Calculated properties

- unsupported (1̄11) nanosheet comprising 6 cationic layers of m-HfO₂ (P21/c), bare, doped with 2 Sm for Hf and 1 O vacancy per 44 Å² cell, dopants in the outermost cation layer: PBEsol on r2SCAN+rVV10 geometries (remark: the same calculation in r2SCAN+rVV10 missed its lab check) segregation energy from the film's middle (negative if favorable) -1.295 eV per Sm